DFT results

When Sc3Cu2Ga (space group P-3m1) is calculated with r2SCAN, the formation energy is -0.41 eV/atom. We ran r2SCAN on the (010) surface of BaPt2SnSb (space group P21/m) (remark: perhaps lowered by a distortion) and found that its γ_surf is 0.74 J m-2.